Calculated properties

bare (001)-oriented monoclinic HfO$_2$ surface, ordered monolayer of the alcohol C4H10O (R-OH → RO* + H*, R = butyl, H* on a surface anion), 3.79 molecules/nm², 1 per cell / BEEF-vdW on rev-vdW-DF2 geometries (remark: this kind of calculation missed its lab check; such changes were mostly too negative) / change in work function on coating (the step in the vacuum level, with no band bending): -1.41 eV
reaction RhCp(CO)2(g) + SiHCl3(g) + 3/2 H2(g) → RhSi(s) + CpH(g) + 2 CO(g) + 3 HCl(g) / ωB97M-V with measured sublimation enthalpies and rev-vdW-DF2's formation energy of the solid (remark: this method missed its lab check) / reaction enthalpy at 298 K: 0.95 eV
the gas-phase reaction BMe3(NH2Me) → BMe3 + MeNH2 / a collision-limit estimate on ωB97M(2)//PBE0-D3(BJ) (remark: not checked against measurements) / log10 of an upper bound on the high-pressure rate constant in s⁻¹ (200 °C): 11.0 / log10 of an upper bound on the high-pressure rate constant in s⁻¹ (300 °C): 12.3
Ge(111), with one H on each top Ge atom, reaction Ge-H* + SiMe3(NMe2) → Ge-SiMe3* + HNMe2 (ligand exchange on a hydrogen-ended surface), 1.25 nm² cell / r2SCAN+rVV10 / zero-point correction to the activation barrier (from the adsorbed state): 0.12 eV / zero-point correction to the transition-state energy (relative to the separated reactants): 0.12 eV / zero-point correction to the adsorption energy before reaction: 0.00 eV / zero-point correction to the reaction energy (from the separated reactants to the separated products): 0.12 eV
gas-phase dissociative ionization e⁻ + AlMeBr2 → AlBr2⁺ + CH3 + 2 e⁻ / r2SCAN-D4//ωB97X-D3(BJ) (remark: not checked against measurements) / thermochemical threshold energy at 0 K: 10.90 eV
amorphous InGaZnO4 with 6.9 OH per nm², etch step *In + *OH + HCl(g) + H2O(g) → *In-Cl + H2O(g) + H2O(g) (HCl turning OH into H2O, with H2O as the proton's relay, with its Cl going to In), 1.16 nm² cell / r2SCAN+rVV10 (remark: one patch of a glass that a learned potential made; the surface is metastable, as it has a lower form) / length of the new In-Cl bond in the product: 2.44 Å
α-cristobalite SiO$_2$(101) surface with 4.9 single silanol groups per nm², band of the Hf-O stretch of OH bonded to Hf (mixed with the Zr-O stretch of O bonded to Hf and Zr; one mode per cell) at the reacting site after the step Hf-O-H* + ZrCl4 → Hf-O-ZrCl3* + HCl (earlier: HfCl4 binds at O-H and loses Cl as HCl, then H2O replaces the grafted group's Cl with OH, releasing HCl (three times)), lateral cell size 1.6 nm² / GGA-PBEsol (remark: the product may have lower forms) / mean length of the stretching bonds: 1.961 Å
gas-phase reaction SeBr → Se + Br / PBE0-D3(BJ) / Se-Br distance to the leaving ligand in the reactant: 2.261 Å / total Wiberg-Mayer bond order to the leaving ligand: 1.22 / relaxed force constant of the bond that breaks: 261 N/m / Bader charge on the leaving ligand in the reactant: -0.16 e / electronic dissociation energy to unrelaxed fragments: 250 kJ/mol
onefold-coordinated O dangling bond (one Si neighbour) near the interface of SiO$_2$ on Si(111), model 2, z = 0.7 Å into amorphous SiO$_2$, with z = 0 at interface 2 / TASK (remark: one site in one model; the same calculation in HSE06 missed its lab check) / transition level above valence band of Si (0/-1): 0.10 eV
NbF$_5$ + CH$_3$CH(CH$_3$)OH → Nb(CH$_3$CH(CH$_3$)O)F$_4$ + HF (protonolysis, gas phase) / transition-state theory with Eckart tunneling on CCSD(T)//ωB97X-D3(BJ) (remark: the same calculation in ωB97M-V missed its lab check on rates; overstated, as the saddle lies below the reactants; its basis overbinds saddles with such heavy atoms, so the barrier is probably too low) / log10 of the rate constant in cm³ molecule⁻¹ s⁻¹ (100 °C, high-pressure limit): -13.1 / log10 of the rate constant in cm³ molecule⁻¹ s⁻¹ (200 °C, high-pressure limit): -13.5 / log10 of the rate constant in cm³ molecule⁻¹ s⁻¹ (300 °C, high-pressure limit): -13.8 / log10 of the rate constant in cm³ molecule⁻¹ s⁻¹ (400 °C, high-pressure limit): -14.0
wurtzite cadmium sulphide (P6$_3$mc, hexagonal), W$_{i}$ / DD-RSH-CAM / distance from the W atom to its nearest neighbour, S (charge +3): 2.56 Å / distance from the W atom to its nearest neighbour, S (charge +1): 2.33 Å
CHC(C)C(ads) → CCC(ads) + CH(ads) on Ru(10$\bar{1}$5) / harmonic transition-state theory on RPBE//rev-vdW-DF2 / log10 of the forward rate constant in s⁻¹ (200 °C): 7.2 / log10 of the forward rate constant in s⁻¹ (300 °C): 8.3 / log10 of the forward rate constant in s⁻¹ (400 °C): 9.0 / log10 of the backward rate constant in s⁻¹ (300 °C, per site at unit coverages): 0.6
polar Pca2₁ phase of HfO$_2$ with 3.12 cat.% Ti, stress-free, one SQS (Hf$_{31}$TiO$_{64}$), homogeneous switching, polar layers become spacers and spacers become polar / DFT-LDA (remark: not checked against measurements) / switching barrier: 124.5 meV per formula unit / energy of the reversed state relative to the start, with the dopants left in place: 0.0 meV per formula unit / spontaneous polarization (half the charge switched along c): 57.2 μC/cm²
a free-standing (101) film of 8 cation layers cut from polar orthorhombic (Pca21) ZrO2, polar axis c, 1×2 cell, with 1 × (F⁻ added on the positive face and O replaced by F on the negative face) per 74 Å² cell / LDA on r2SCAN+rVV10 geometries (remark: not checked against measurements; includes the effect of the field from its faces' net charge) / excess energy per surface area (mean of both faces, relative to the crystal and free HF and H2O at 0 K): 1.482 J/m² / energy relative to the bulk monoclinic (P21/c) phase and free HF and H2O at 0 K: 468.8 meV per cation / energy change from the bare film (per pair of charges put on the faces, taking up HF and giving off H2O, negative if favorable): -5.008 eV
a-Ga-Zn-O (cation ratio Ga:Zn = 2:1), O atom (neighbours Ga at 1.84 Å (which has 4 O), Ga at 1.84 Å (3 O), Zn at 1.96 Å (4 O); 2.39 Å from the defect) at an O vacancy holding one H (charge -1; as H on metal; the missing O was bonded to 3 Ga; nearest metals Ga at 1.8 Å, Ga at 2.4 Å, Ga at 2.5 Å, Ga at 2.6 Å and Zn at 3.0 Å) / r2SCAN meta-GGA (remark: not checked against measurements; a learned potential made the glass; metals trap two of the electrons, and in HSE06 such forms are almost never as stable as charge +1; without the cell's charged background, about 0.2 eV higher per unit of positive charge; with the core hole its sign may differ) / initial-state O 1s binding-energy shift (relative to its element's mean in the defect-free film): -0.46 eV / initial-state O 1s binding-energy shift (relative to the same atom without the defect): -0.41 eV
bare Cu(111) slab, C atom (in C2H6N; bonded to 3 H and N; one of 2 alike) of the adsorbed product of the step Ti(NMe2)4 → Ti(NMe2)3* + NMe2*, surface coverage 1.14 nm⁻² / r2SCAN ΔSCF on r2SCAN+rVV10 geometries (remark: not checked against measurements; the product may have lower forms) / core-level C 1s binding-energy shift (relative to C bonded to 3 H and N in gaseous Ti(NMe2)4, after adding the adsorbate-free surface's work function): -0.88 eV / initial-state part of the C 1s shift (relative to C bonded to 3 H and N in gaseous Ti(NMe2)4, after adding the adsorbate-free surface's work function): 1.35 eV / final-state (screening) part of the C 1s shift (relative to C bonded to 3 H and N in gaseous Ti(NMe2)4, after adding the adsorbate-free surface's work function): -2.23 eV
crystalline silicon (Fd-3m) doped to 1.5×10²¹ cm⁻³ with substitutional indium (3.12 atomic percent), periodic neutral impurities, r2SCAN lattice of the undoped host, spin-orbit coupling neglected / r2SCAN meta-GGA (remark: not checked against measurements) / Fermi level below the valence band edge (undoped host with as many holes in jellium): 0.394 eV
amorphous In-Ga-Zn oxide (In:Ga:Zn = 4:1:1), Zn atom (bonded to 4 O at 1.95 to 2.05 Å), defect-free, quenched sample 3 / HSE06 on r2SCAN geometries (remark: such values missed their lab check; a learned potential made the glass) / quadrupole coupling C_Q of ⁶⁷Zn: 10.0 MHz
aqueous [SiO2(C6H4NO2)(OH)]²⁻, distorted tetrahedral, singlet, ligand bound by 1 ring N; ligand, in any protonation state: picolinate / ωB97M-V/SMD//B3LYP-D4 with no outer waters / HOMO energy: -9.001 eV / LUMO energy (may be a diffuse state): 0.449 eV / continuum solvation energy: -944.1 kJ/mol / dipole moment (about the center of mass): 22.70 D
4-formula-unit SrTiO$_3$ perovskite supercell with 3 Ba substituted for Sr, lowest arrangement found, (001) film at -3% biaxial strain, space group P4mm, pseudocubic axes a ≤ b / r2SCAN+rVV10 (remark: this method missed its lab check; for one orientation of the dopants; the cell is polar, so this may be a frozen ferroelectric's response; r2SCAN+rVV10 missed a lab check of how strain shifts anatase's soft mode; omits the quantum motion that keeps real SrTiO3 non-polar) / soft-mode frequency along a: 182 cm-1 / soft-mode frequency along b: 182 cm-1 / soft-mode frequency along c: 173 cm-1 / soft-mode share of the ionic permittivity along a: 0.44 / soft-mode share of the ionic permittivity along b: 0.44 / soft-mode share of the ionic permittivity along c: 0.43
cubic tungsten (Im$\bar{3}$m, cubic), Ta solute substituting for W at the edge dislocation with Burgers vector 1/2⟨111⟩, dislocation with b = 1/2⟨111⟩ lying along ⟨112⟩ in the (110) slip plane, defect–image distance 7.7 Å along the line / r2SCAN on PBEsol geometries (remark: this method missed its lab check) / binding energy to the dislocation (positive if they attract): 0.43 eV
c-silicon, Ni$_{i}$–S$_{Si}$, net spin moment: 1 μB for charge +1, 0 μB for charge 0, metastable defect configuration for charge +1 / DD-r2SCAN (remark: it has rearranged away from the named sites; such values missed their lab check) / relaxation energy (charge +1, from the geometry of charge 0): 0.19 eV / Huang Rhys factor (charge +1, from the geometry of charge 0): 14 / effective phonon energy (charge +1, along the +1/0 configuration coordinate): 13 meV / relaxation energy (charge 0, from the geometry of charge +1): 0.21 eV / Huang Rhys factor (charge 0, from the geometry of charge +1): 12 / effective phonon energy (charge 0, along the +1/0 configuration coordinate): 17 meV
Si-O bond-breaking reaction in wet etching of As-doped oxide (modeled as a SiF$_3$-OAs(OH)$_2$ cluster) by aqueous OH⁻, with 3 extra explicit water molecules and 1 M etchant, via an associative route / PBE0-D3(BJ)/SMD//B3LYP-D4 (remark: this method missed its lab check) / Gibbs energy of the third intermediate relative to the separated reactants (adduct, 25 °C): -28.7 kJ/mol / Gibbs energy of the fourth intermediate relative to the separated reactants (adduct, 25 °C): -8.6 kJ/mol / Gibbs energy of the product complex relative to the separated reactants (25 °C): -65.4 kJ/mol
cubic tantalum carbide (Fm$\bar{3}$m, cubic), one O atom captured by the Ta monovacancy, 5-fold Ta-coordinated O, matrix C moved away from the lattice positions / r2SCAN meta-GGA / vibrational energy ħω of O in the fixed host (lowest of three modes): 38 meV / vibrational energy ħω of O in the fixed host (middle of three modes): 38 meV / vibrational energy ħω of O in the fixed host (highest of three modes): 50 meV